* PI3 (R-3): HSE06 calculated energy gap 2.64 eV
* potassium diiodoaurate (#140): HSE06 calculated energy gap 3.73 eV
* As4S4 (I-42m): r2SCAN+D4 calculated energy gap 1.79 eV; vs measured: As4S4 (realgar, P21/c): band gap = 2.5 eV
* B1 Ge1 Li1 O4 (#82): HSE06 calculated energy gap 6.83 eV
* As2 Ge2 Te1 (#9): HSE06 calculated energy gap 0.74 eV
* C2 Co1 Na1 O6 (#167): r2SCAN calculated energy gap 2.22 eV
* Ca1 Ge1 O4 Zn1 (#82): HSE06 calculated energy gap 4.63 eV
* As1 I1 Mg2 (#186): r2SCAN calculated energy gap 2.59 eV
* As1 I6 Sb1 (#146): HSE06 calculated energy gap 2.56 eV
* orthorhombic antimony trisulfide: HSE06 calculated energy gap 1.90 eV; vs measured: band gap = 1.7 eV (orthorhombic, 300 K)
* Cs1 Hf1 Li1 S5 Zr1 (#8): HSE06 calculated energy gap 2.53 eV
* germanium selenide (#36): HSE06 calculated energy gap 0.97 eV; vs measured: GeSe (orthorhombic, Pnma): band gap = 1.16 eV